First-principles data

When Cs3NbO4 (Imm2) (-0.75% biaxial strain in the (001) plane) is calculated with HSE06, the longest distance from Cs to its first shell of neighbours is 3.093 Å and the strain normal to the (001) plane is 0.573 %.

We ran HSE06 on MoKCsOF5 (No. 44) (+1% (010) biaxial strain) and found that its longest distance from Cs to its first shell of neighbours is 3.391 Å and its strain normal to the (010) plane is -0.621 %.